Calculated properties

crystal	case	method	remark	⁴³Ca nuclear quadrupole coupling constant [MHz]	asymmetry parameter of the electric-field-gradient (EFG) tensor	Voronoi spin population of the atom [electrons]	net s-electron spin within the atom's projector augmented-wave sphere [electrons]	atomic p spin population ρ$_p$ (PAW sphere) [electrons]	d-orbital spin population in the atom's PAW sphere [electrons]
monoclinic hafnia	Ca$_{Hf}$–Ti$_{Hf}$ pair, charge -1, spin 1/2, about C1 symmetry, nucleus: Ca with 7 O at 2.19 to 2.53 Å, part of the defect, 4.51 Å from the atom with the most spin	HSE06	this charge is never the stable one	-4.99	0.68	0.006	0.001	0.001	0.002